Formula & Symmetry & Theory & Vzz at the Li nucleus [×10²¹ V/m²] & EFG asymmetry parameter η at the Li site & Li quadrupolar coupling constant CQ (absolute value) [MHz] & Highest-frequency Li NQR line [MHz] & Vzz at the Ag nucleus [×10²¹ V/m²] & EFG asymmetry parameter η at the Ag site \\
\hline
monoclinic LiAgF₄ & C2/c & DFT (r2SCAN) & -0.043 & 0.87 & 0.041 & 0.023 & -22.7 & 0.15 \\